DFT results

At the r2SCAN+D3(BJ) level, the neutral V$_{\mathrm{La}}$ defect (site 3 of 4) in La$_{4}$YLuO$_{9}$ (Cm) (cell size N$_{atoms}$ = 30) shows a calculated maximum bandgap in the neighbourhood of the Fermi energy of 3.020 eV and a calculated ε(lowest unoccupied) − ε(highest occupied) of 0.694 eV.